Compound & System & Theory & Remark & Result \\
\hline
Be and Hf co-doped wurtzite GaN (12.5% and 12.5% of cation sites, respectively) & zero external stress, single Ga₃₆Be₆Hf₆N₄₈ SQS cell, lowest-lying free (unconstrained) switching path found, 48-f.u. cell & LDA & not checked against measurements & polarization switching barrier 91.0 meV per formula unit \\
w-AlN with Mg at 12.5% of the metal sites and charge-balancing vacancies at 4.17% of the N sites & zero external stress, single Al₄₂Mg₆N₄₆ SQS cell, concerted ferroelectric switching via layered hexagonal geometry & LDA & not checked against measurements & polarization switching barrier 122.6 meV per formula unit; energy of the polarization-reversed state with respect to the starting state, for a fixed dopant arrangement 11.8 meV per formula unit \\
Mg and Ge co-doped wurtzite AlN (25% and 25% of cation sites, respectively) & zero external stress, single Al₂₄Mg₁₂Ge₁₂N₄₈ SQS cell, lowest-lying free (unconstrained) switching path found, 48-f.u. cell & HSE06 on r2SCAN+rVV10 geometries & not checked against measurements & polarization switching barrier 88.8 meV per formula unit \\
Mg and Zr co-doped wurtzite GaN (8.33% and 8.33% of cation sites, respectively) & (0001) film, biaxial strain ε = -2%, one Ga₄₀Mg₄Zr₄N₄₈ quasirandom cell, lowest-lying unconstrained +P to −P path found, 48 f.u. & r²SCAN & not checked against measurements & polarization switching barrier 104.9 meV per formula unit \\
Al/V co-substituted Pca2₁ HfO₂ (Al on 3.12% of cation sites, V on 3.12% of cation sites) & zero external stress, single Hf₃₀AlVO₆₄ SQS cell, lowest-lying free (unconstrained) switching path found, 32-f.u. cell & HSE06 on r2SCAN+rVV10 geometries & not checked against measurements & polarization switching barrier 34.0 meV per formula unit \\
polar orthorhombic (Pca21) ZrO2 with Zn on 3.12% of the cation sites and compensating vacancies on 1.56% of the O sites & (111) film at 0% biaxial strain, one quasi-random Zr31ZnO63 cell, uniform polarization reversal with oxygen crossing the cation planes, through Pbcm & LDA & not checked against measurements & polarization switching barrier 128.1 meV per formula unit; energy of the polarization-reversed state with respect to the starting state, for a fixed dopant arrangement 0.0 meV per formula unit; spontaneous polarization P_s (half the switched charge along c) 65.9 μC/cm2 \\
Cd-substituted wurtzite ZnO (25% cation-site substitution) & (0001) film, biaxial strain ε = 0%, one Zn₃₆Cd₁₂O₄₈ quasirandom cell, lowest-lying unconstrained +P to −P path found, 48 f.u. & r²SCAN & not checked against measurements & polarization switching barrier 54.3 meV per formula unit \\
Sr and Si co-doped wurtzite AlN (4.17% and 4.17% of cation sites, respectively) & zero external stress, single Al₄₄Sr₂Si₂N₄₈ SQS cell, lowest-lying free (unconstrained) switching path found, 48-f.u. cell & PBEsol & not checked against measurements & polarization switching barrier 88.4 meV per formula unit \\